Calculated properties

[PBEsol] CaCdO₂ (calcium cadmium oxide) (#123), neutral oxygen vacancy (V_O) (next to 4 Ca and 2 Cd), 32-site supercell, all Δμ = 0 relative to the elemental phases: defect formation energy = 4.59 eV
[rSCAN] MgCdZnO₃ (magnesium cadmium zinc oxide) (#156), neutral oxygen vacancy (V_O) (next to 1 Mg and 3 Zn), 24-site supercell, all Δμ = 0 relative to the elemental phases (remark: doubtful: it includes the strain energy of another functional's geometry): defect formation energy = 5.01 eV
[rSCAN] Bi₃SbTe₆, neutral tellurium vacancy (V_Te) (site 1 of 6) in a sheet, 20-site supercell, all Δμ = 0 relative to the elemental phases (remark: doubtful: it includes the strain energy of another functional's geometry): defect formation energy = 1.55 eV
[LDA] Mg₂CdHgTe₄ (magnesium cadmium mercury telluride) (#6), neutral magnesium vacancy (V_Mg) (site 1 of 2), 32-site supercell, all Δμ = 0 relative to the elemental phases (remark: doubtful: it includes the strain energy of another functional's geometry): defect formation energy = 4.17 eV
[PBE] ordered Ga₀.₅Al₀.₅P (#156), neutral phosphorus-on-aluminum antisite defect (P_Al), 36-site supercell, all Δμ = 0 relative to the elemental phases: defect formation energy = 2.95 eV
[PBE] LiAlSn2O6 (R3), neutral Li-on-Sn antisite (site 1 of 2), 40-atom cell, from the pure elements (remark: doubtful: it includes the strain energy of another functional's geometry): defect formation energy = 5.22 eV
[PBEsol] K2TaNbO6 (P4/mmm), neutral K vacancy, 30-atom cell, from the pure elements (remark: doubtful: it includes the strain energy of another functional's geometry): defect formation energy = 4.56 eV
[r2SCAN] ordered Hf₀.₇₅Zr₀.₂₅O₂ (#38), neutral oxygen vacancy (V_O) (site 3 of 6), 24-site supercell, all Δμ = 0 relative to the elemental phases: defect formation energy = 6.54 eV